DFT results

Q: What does r2SCAN+rVV10 give for a Ti3B4(001)/TaB2(10-12) junction?
A: The ideal work of separation (W_sep) is 4.86 J/m2, the shortest nearest-neighbor distance across the interface is 2.42 Å and the contact potential is -0.20 eV.

Task: estimate the r2SCAN+rVV10 result for Fm-3m GeTe(110) on R32 Ga7Te10(01-12).
Answer: ideal work of separation (W_sep) 0.53 J/m2, shortest nearest-neighbor distance across the interface 2.54 Å and interface dipole potential step ΔV -0.38 eV

Task: estimate the r2SCAN+rVV10 result for a Cu2SnTe3(010)/Y5Si3(10-10) junction.
Answer: ideal work of separation (W_sep) 2.25 J/m2, shortest nearest-neighbor distance across the interface 2.31 Å and contact potential 1.67 eV

Q: What does r2SCAN+rVV10 give for a VRh3(110)/Cu3NbS4(110) junction (remark: this method failed a lab check: work of separation)?
A: The ideal work of separation (W_sep) is 2.77 J/m2.

Task: estimate the r2SCAN+rVV10 result for a Zr3Al3C5(0001)/Rb2SnCl6(111) junction (remark: this method failed a lab check: work of separation).
Answer: ideal work of separation (W_sep) 1.78 J/m2

Q: What does r2SCAN+rVV10 give for an AuSn(10-10)/La2Si2O7(001) junction (remark: this method failed a lab check: work of separation)?
A: The ideal work of separation (W_sep) is 0.71 J/m2.

Q: What does r2SCAN+rVV10 give for Pm-3m TiRu(110) on Pnma YF3(010) (remark: this method failed a lab check: work of separation)?
A: The ideal work of separation (W_sep) is 1.12 J/m2.

Q: What does r2SCAN+rVV10 give for Fd-3m SrPd2(100) on P63/mmc PtSn(10-10)?
A: The ideal work of separation (W_sep) is 2.33 J/m2, the shortest nearest-neighbor distance across the interface is 2.67 Å and the contact potential is -1.42 eV.

Q: What does r2SCAN+rVV10 give for Fm-3m TiN(100) on I4/mmm Ba4As2O(001) (remark: this method failed a lab check: work of separation)?
A: The ideal work of separation (W_sep) is 0.65 J/m2.

Q: What does r2SCAN+rVV10 give for a Ba2Nb5O9(001)/InPO4(112) junction (remark: this method failed a lab check: work of separation)?
A: The ideal work of separation (W_sep) is 1.63 J/m2.

Q: What does r2SCAN+rVV10 give for a CsGeI3(11-20)/InGaSb2(001) [zincblende (100)] junction?
A: The ideal work of separation (W_sep) is 0.19 J/m2, the shortest nearest-neighbor distance across the interface is 2.90 Å and the interface dipole potential step ΔV is -0.39 eV.

Task: estimate the r2SCAN+rVV10 result for an AlInP2(100) [zincblende (110)]/RuSe2(100) junction.
Answer: ideal work of separation (W_sep) 1.26 J/m2, shortest nearest-neighbor distance across the interface 2.42 Å and interface dipole potential step ΔV 0.26 eV